* As in place of one Ni atom 3.8 Å below the Ni-terminated δ-Ni2Si(100) surface, axes b < a < c, As relaxes off the site: rev-vdW-DF2 (remark: a host atom moved far off its site) height h of As above the top atoms of the bare surface -1.87 angstrom, As offset from the lattice site 1.92 angstrom, As–Ni NN distance 2.29 angstrom, As–Si NN distance 2.53 angstrom, As Bader charge -0.18 e, largest host-lattice atomic displacement u_max 1.25 angstrom
* substitutional As at a site 2.2 Å below the Rh(111) surface: rev-vdW-DF2 height h of As above the top atoms of the bare surface -2.10 angstrom, As offset from the lattice site 0.06 angstrom, As–Rh NN distance 2.61 angstrom, As Bader charge 0.29 e, largest host-lattice atomic displacement u_max 0.01 angstrom
* As_Ni defect 1.7 Å beneath the Ni/Si-terminated (111) surface of NiSi, indices refer to a cell with b < a < c: rev-vdW-DF2 (remark: metastable, as the impurity lies over 1 eV lower away from the site) height h of As above the top atoms of the bare surface -1.03 angstrom, As offset from the lattice site 0.74 angstrom, As–Si NN distance 2.42 angstrom, As–Ni NN distance 2.53 angstrom, As Bader charge -0.48 e, largest host-lattice atomic displacement u_max 0.73 angstrom
* As_Co defect 3.0 Å beneath the Co/Si-terminated (100) surface of CoSi: rev-vdW-DF2 (remark: metastable, as a structure with a displaced host atom lies over 1 eV lower) height h of As above the top atoms of the bare surface -2.51 angstrom, As offset from the lattice site 0.56 angstrom, As–Co NN distance 2.34 angstrom, As–Si NN distance 2.45 angstrom, As Bader charge -0.23 e, largest host-lattice atomic displacement u_max 0.71 angstrom